Calculated properties

Be2Zn5Se2Te5 in R3m by GGA-PBEsol -> electron band mass 0.14 m₀